Calculated properties

Within HSE06 ΔSCF on r2SCAN+rVV10 geometries, a Cl atom (bonded to 2 Ga of the surface) of reacted SiHCl3 (split into Cl2HSi (on Ga and O) and Cl (on Ga)) on β-Ga$_{2}$O$_{3}$ (010) surface without adsorbates (θ = 0.73 nm⁻²) (remark: not checked against measurements; the surface is metastable, as it has a lower form; other products may be lower) is found to have an E$_{B}$(Cl 2p3/2) − E$_{B}$(Cl 2p3/2, Cl bonded to Si in SiHCl$_{3}$ gas) of -1.10 eV.